hybrid DFT (HSE06) run on Ba2TiSnO6 (space group P4/mmm) finished: calculated lowest direct bandgap = 3.452 eV
MACE-MPA-0 (machine-learned potential) run on GeZrO4 (space group Pc) finished: incompressibility = 167 GPa; vs measured: GeZrO4 (I41/a): bulk modulus = 238 GPa
DFT (PBEsol) run on NbTa4TiC6 (space group P3m1), +1.6% strain applied along the [0001] axis finished: calculated band-gap energy = 0.0 eV
PBE0@PBE run on GeSnSe4, sheet, +0.8% biaxial strain in its plane finished: conduction band minimum below the vacuum level = 5.2 eV
DFT (PBEsol) run on VSe2, sheet, +1% biaxial strain in its plane (remark: not the ground state) finished: mean density of states in a window of roughly ±0.2 eV centred on EF = 0.653 states/eV per atom, spin polarisation in the vicinity of the Fermi level = -11.66 %, maximum local spin moment = 0.381 μB, strain energy per atom = 1.650 meV/atom, mean in-plane stress (σxx + σyy)/2 (negative in compression) = 0.876 N/m
rSCAN run on tellurium diiodide (TeI2) (space group P42/mnm) finished: harmonic mean of the directional hole effective masses = 0.842 m_e
DFT (PBE) run on CuMgPCl (space group P4/mmm) finished: ρ = 3.605 g/cc, average nearest-neighbor distance ⟨dNN⟩ = 2.445 angstrom, a-axis length = 3.812 angstrom, c-axis lattice parameter = 4.891 angstrom, mean bond length between the Cl site and its 6 nearest neighbours = 2.612 angstrom
DFT (PBEsol) run on NbAsBr, sheet finished: mean density of states in a window of roughly ±0.2 eV centred on EF = 1.027 states/eV per atom
revTPSS run on Mo3W2HfC6 (space group P3m1) finished: calculated band-gap energy = 0.0 eV
MACE-MPA-0 (machine-learned potential) run on VMoSi (space group F-43m) finished: polycrystalline longitudinal elastic wave velocity vl = 5.378 km/s, polycrystalline transverse sound velocity = 1.945 km/s, Debye temperature derived from elastic moduli = 259.0 K
DFT (PBE) run on LaSc3B (space group Pm-3m) finished: calculated band-gap energy = 0.0 eV
DFT (PBE) run on LaNbO4 (space group I41/a), +3% shear strain between [110] and [001] finished: strain energy per atom = 1.368 meV/atom, τ = 1.007 GPa
DFT (PBEsol) run on NbP2 (space group I4/mmm) finished: E_f = -0.7 eV atom⁻¹
DFT (PBEsol) run on TiTaN2 (space group Amm2) finished: magnetization M = 0.0 μ_B/atom
DFT (PBE) run on ordered Cd0.5Zn0.5Te (space group P-4m2), -1% biaxial strain parallel to (001) finished: atomic volume = 32 Å³ per atom
PBE+D3(BJ) run on WNbS2Se2 (space group P-6m2), -1.5% strain applied along the [0001] axis finished: a-axis length = 3.277 angstrom, c-axis lattice parameter = 12.22 angstrom, ρ = 7.289 g/cc, average nearest-neighbor distance ⟨dNN⟩ = 2.499 angstrom, distance from niobium to the closest atom in its first coordination shell = 2.566 angstrom, maximum distance from Nb to its first-shell neighbors = 2.566 angstrom
MACE-MPA-0 (machine-learned potential) run on MnZnSe2 (space group P3m1), -1.6% biaxial strain in the (11-20) plane finished: strain energy per atom = 2.741 meV/atom, ⟨σ∥⟩ (tension positive) = -1.074 GPa
DFT (r2SCAN) run on GaBN2 (space group P-62m) finished: calculated band-gap energy = 2.8 eV
DFT (PBE) run on ordered MgS0.5Te0.5 (space group P3m1) finished: atomic volume = 29 Å³ per atom
PET-OMAD-S (machine-learned potential) run on ordered SnS0.125Te0.875 (space group Pmmm), -3% biaxial strain parallel to (100), zero out-of-plane strain finished: strain energy per atom = 19.43 meV/atom, ⟨σ∥⟩ (tension positive) = -3.603 GPa
rev-vdW-DF2 run on NaCl-type cesium fluoride, +4.5% biaxial strain parallel to (001), zero out-of-plane strain finished: calculated lowest direct bandgap = 5.039 eV
PET-OMat-S (machine-learned potential) run on ordered Zr0.5Hf0.5N (space group Pmmn) finished: lowest zone-center optical phonon frequency (negative if imaginary) = 128.9 cm-1
DFT (LDA) run on WTaS2Se2 (space group P-6m2), at a pressure of 2 GPa finished: mean density of states in a window of roughly ±0.2 eV centred on EF = 0.467 states/eV per atom
PW91 run on PdCoFe4 (space group Pm) finished: magnetization M = 2.0 μ_B/atom